Within r2SCAN+rVV10, a free-standing (011) slab of monoclinic (P21/c) Hf0.5Zr0.5O2 with 8 cation layers (Hf/Zr alternating plane by plane, εxx = εyy = -3%, unpassivated) (remark: not checked against measurements; the k-mesh can miss a band edge) is found to have an ionisation potential referenced to the higher of the two faces' vacuum levels of 7.28 eV, an E_vac − E_VBM at the surface with the lower E_vac of 7.19 eV, an electron affinity χ on the side with the higher vacuum level of 2.95 eV, an electron affinity of the surface with the lower vacuum level of 2.86 eV and a computed electronic band gap (counting any surface states) of 4.33 eV.

Within HSE06 on r2SCAN+rVV10 geometries, an unsupported 6-cation-layer (010) slab cleaved from ferroelectric o-HfO2 (Pca21) (polar axis along c, under -3% biaxial strain, clean surfaces) (remark: this method missed its lab check; the k-mesh can miss a band edge) is found to have an ionisation potential from the bulk valence band maximum averaged over the two faces of 8.88 eV.

a free-standing (001) slab of monoclinic (P21/c) ZrO2 with 8 cation layers (2 × (O → 2 F) per face per cell, cell area 27 Å²) was studied in HSE06 on r2SCAN+rVV10 geometries (remark: not checked against measurements; the k-mesh can miss a band edge), where its energy from the valence band maximum to the vacuum level (average of both surfaces) equals 10.24 eV, its electron affinity E_vac − EC (avg. of both sides) equals 4.91 eV and its computed electronic band gap (counting any surface states) equals 5.33 eV.